First-principles data

## Pb6S2SeTe3 in Pmmm, +1.5% biaxial strain in the (001) plane, other dimensions held
HSE06 hybrid DFT results
calculated bandgap energy: 0.46 eV

## C16H4F6P2Se2 in P-1
SCAN0 results
calculated bandgap energy: 2.91 eV

## C5Mo6 in C2/m, on the lattice of Nb6C5
HISS+SOC results
calculated bandgap energy: 0.00 eV

## Sc3S4 in C2/m, -2.25% biaxial strain in the (010) plane
DFT (PBEsol) results
calculated bandgap energy: 0.00 eV